- an O vacancy with 2 N in place of 2 O beside it near the interface of amorphous SiO2 on amorphous InGaZnO4 (model 2), 0.5 Å into the amorphous InGaZnO4 from interface 1: hybrid DFT (HSE06) (remark: one site in one model; a metastable level; this method missed its lab check) Fermi level above the amorphous InGaZnO4 VBM at which charge states +3 and +2 have equal formation energy 1.12 eV